First-principles data

tetragonal AgPt3Ti8 (P4/mmm); DFT-r2SCAN; CIE L*: 83; CIE a*: -1; colour coordinate b*: 5; metric chroma C*_ab: 5
monoclinic Ga2Ge2O7 (C2/m); DFT-r2SCAN; V_zz at the Ga nucleus: -3.52 ×10²¹ V/m²; Ga-site field-gradient asymmetry parameter: 0.61; abs(C_Q) for Ga: 14.5 MHz; max. NQR freq. (Ga): 7.70 MHz; V_zz at the Ge nucleus: 3.67 ×10²¹ V/m²; Ge-site field-gradient asymmetry parameter: 0.46
orthorhombic CdPrCsTe3 (Cmcm); r2SCAN+rVV10; mean Cs Bader volume: 39.8 Å3; mean Pr Bader volume: 22.0 Å3; mean Cd Bader volume: 22.8 Å3; mean Te Bader volume: 49.2 Å3
Ti3Rh2Pd (P4/mmm); DFT-r2SCAN; d_NN(Ti–Rh): 2.63 angstrom; d_NN(Ti–Pd): 2.78 angstrom